formula & symmetry & case & functional & remark & result & measured \\
\hline
monoclinic RhSbAs & #14 & - & DFT-r2SCAN & - & mean atomic volume 19.8 Å³ per atom & - \\
Be2SeS & P-4m2 & - & DFT-HSE06 & - & calculated E$_g$ (direct) 3.61 eV & - \\
monoclinic Ba$_2$NdV$_3$O$_{11}$ & #14 & - & DFT-HSE06 & 4f moments left out & magnetic moment 0.00 μ_B/atom & - \\
tetragonal MgZnSi$_2$As$_4$ & #82 & - & HSEsol & - & calculated energy band gap 1.70 eV & - \\
rhombohedral RhPt & #166 & (10-11) surface plane & DFT-r2SCAN & - & surface formation energy 2.30 J m-2 & - \\
tetragonal ZnIn$_2$SnP$_4$ & #82 & (100) surface plane & the study of adsorption in HSE06+D4 (starting from r²SCAN's structures) & - & energy change on oxygen adsorption using the HSE06 hybrid functional with Grimme's D4 dispersion 0.01 eV; energy change on sulfur adsorption using the HSE06 hybrid functional with Grimme's D4 dispersion -1.50 eV; E$_{ads}$(O) − E$_{ads}$(S) (HSE06+D4) 1.507 eV & - \\
triclinic CuGe$_{12}$Si$_{16}$P$_3$ & #1 & O in an interstitial position & DFT-r2SCAN & with the framework broken & binding energy (BE) of one additional O atom 3.39 eV & - \\
orthorhombic PdSc$_7$Hf$_{16}$N$_{16}$ & #69 & - & DFT-PBEsol & - & magnetic moment 0.00 μ_B/atom & - \\
B2 ScCu & #221 & (211) surface plane & r²SCAN+rVV10 & - & electron work function 3.36 eV & - \\
CdI2-type GeI$_2$ & - & - & r²SCAN+U+rVV10 & - & density 5.09 g/cm^3; energy relative to competing phases -42 meV per atom & - \\
hexagonal Er$_2$PdSi$_3$ & #191 & - & DFT-r2SCAN & 4f moments left out & magnetic moment 0.00 μ_B/atom & - \\
L21 Pd$_2$HfAl & - & (331) surface plane & DFT-r2SCAN & - & electron work function 4.38 eV & - \\
Mn3Al10 & P63/mmc & - & DFT-r2SCAN & - & elongation of the equilibrium crystal shape 1.02; flatness of the Wulff polyhedron 1; area fraction of the dominant facet family in the Wulff shape 32 %; Wulff-averaged surface energy 1.44 J m-2; formation energy of a 5 nm nanoparticle -0.049 eV/atom; Wulff shape sphericity Ψ 0.97 & - \\
ErZnAsO & P4/nmm & - & DFT-HSE06 & 4f levels left out & calculated energy band gap 1.73 eV & - \\
orthorhombic NbRhSi & #62 & (111) surface plane & DFT-r2SCAN & - & surface formation energy 2.70 J m-2 & - \\
CrB-type ScSi & - & - & DFT-r2SCAN & - & density 3.35 g/cm^3; energy relative to competing phases -78 meV per atom; cohesive energy of the solid 5.22 eV/atom; N(E$_F$) 0.49 per eV per atom & density 3.36 g/cm³ (CrB type) \\
Ca8BiIn15O32 & R-3m & no spin & r²SCANh & - & enthalpy of formation -2.21 eV/atom & - \\
monoclinic Tb$_2$Ir$_2$In & #15 & neutral vacancy on the Tb sublattice, Tb-rich conditions & DFT-r2SCAN & - & ΔE$_f$ 3.45 eV & - \\
cubic Sc$_2$OsRh & #225 & (211) surface plane & DFT-PBEsol & - & surface formation energy 2.36 J m-2 & - \\
triclinic Cu$_5$O$_2$(PO$_4$)$_2$ & #2 & - & r²SCAN+U & - & maximum local moment m$_{max}$ 0.70 Bohr magnetons; saturation magnetization 0.00 T; magnetic energy difference ΔE = E$_{other}$ − E$_{FM}$ (lowest-energy other order) -16 meV per magnetic atom & - \\
rhombohedral KZn₄As₂P & R-3m & - & DFT-HSE06 & - & calculated energy band gap 0.54 eV & - \\
Ta2NbC2 & R-3m & (01-18) surface & DFT-r2SCAN & - & electron work function 3.60 eV & - \\
MgCd2Se2S & Cmc21 & interstitial C & r²SCAN+rVV10 & - & binding energy (BE) of one additional C atom -4.94 eV; effective volume of one added carbon atom 7.6 Å3; change in the cell's net magnetic moment due to a single carbon interstitial 2 Bohr magnetons & - \\
tetragonal SrMg$_8$Ga$_4$ & #139 & Ni in an interstitial position & DFT-r2SCAN & - & effective volume of one added nickel atom 15.7 Å3; change in the cell's net magnetic moment due to a single nickel interstitial 0.00 Bohr magnetons & - \\